Calculated properties

[PBE] WSiC2 [R3m]: E_f = 0.27 eV per atom
[PBE+D2] 2H-SnS2 (remark: doubtful: it includes the strain energy of another functional's geometry): E_f = -0.48 eV per atom [observed: formation enthalpy = -153.6 kJ/mol (hexagonal, 298.15 K)]
[PET-OMat-S (machine-learned potential)] Nb3Ta3C2N4 [C2, #5]: E_f = -0.84 eV per atom
[PBEsol] Al4Ni3Pt [P4/mmm, #123]: E_f = -0.74 eV per atom
[revPBE] Al2NiRh [P4/mmm, #123] (remark: doubtful: it includes the strain energy of another functional's geometry): E_f = -0.83 eV per atom
[PET-OMAD-S (machine-learned potential)] ordered AlAs0.5Sb0.5 [P3m1, #156]: E_f = -0.24 eV per atom
[PET-OMAD-S (machine-learned potential)] GaAlIn6As4Sb4 [Pm, #6]: E_f = -0.14 eV per atom
[PBEsol] HfTaRu2O8 [C2/m] (remark: doubtful): E_f = -2.14 eV per atom